First-principles data

ordered Sn2.5Si0.5Pb2 (Cm) was studied in r²SCAN, where its energy of formation equals 0.16 eV/atom.

Within LDA, AlCsAsH (P3m1) (biaxially strained by +1.6% in the (0001) plane) is found to have a hole mass (harmonic mean over directions) of 1.251 m_e, an energy relative to the unstrained cell of 3.126 meV/atom and a mean in-plane stress, positive in tension of 1.434 GPa.